Calculated properties

## ordered Ga0.25Al0.75N (space group Cm)
r²SCAN results
specific heat at constant volume at 298 K: 0.601 J/(g K)

## Li2CoGeS4 (space group Pc), at 600 K
r²SCAN results
cubic anharmonic force as a percentage of the harmonic force at classical thermal displacements: 29
four-phonon percentage of the total scattering rate of heat-carrying phonons: 18
percentage contribution of tunneling to thermal conductivity: 5

## Pb2UTeO8 (space group P2_1/c), at 600 K
r²SCAN results
κph: 1.4 W m-1 K-1
κ_lat without phonon-isotope scattering: 1.4 W m-1 K-1
lattice contribution to the thermal conductivity with 100 nm grains: 1.2 W m-1 K-1
thermal diffusivity α (lattice only): 0.52 mm²/s
heat capacity at constant volume (Cv): 2.60 MJ/(m³ K)
heat-capacity-weighted mean anharmonic linewidth relative to frequency (%): 5.8

## TiW3 (space group P4/mmm)
r²SCAN results
square root of the per-axis mean-square displacement (MSD) of Ti at 298 K: 0.062 Å
square root of the per-axis mean-square displacement (MSD) of W at 298 K: 0.055 Å

## SrNiO3 (space group P63mc)
r2SCAN and r2SCAN+U results
remark: signs depend on the cell's orientation
clamped-ion electro-optic coefficient r33: 0.08 pm/V
clamped-ion electro-optic coefficient r13: 0.32 pm/V
clamped-ion electro-optic coefficient r51: 0.18 pm/V

## HgCd4Se5 (space group R3m)
r2SCAN+rVV10 results
phonon cutoff frequency: 203 cm-1
highest LO phonon frequency at Γ: 202 cm-1
average phonon frequency: 119 cm-1
first-moment Debye temperature: 228 K
width of the largest phonon bandgap: 0 cm-1
zero-point energy: 22.1 meV per atom

## Mg2TeSe (space group Cm)
r2SCAN+rVV10 results
enthalpy of formation: -1.23 eV per atom

## CuAu-ordered GaAlN2 (space group P-4m2), holes
HSE06 + spin-orbit coupling results
S at carrier concentration 1e+18 cm⁻³ and T = 300 K: 615 uV/K
S at carrier concentration 1e+19 cm⁻³ and T = 300 K: 418 uV/K
S at carrier concentration 1e+20 cm⁻³ and T = 300 K: 231 uV/K
S at carrier concentration 1e+21 cm⁻³ and T = 300 K: 101 uV/K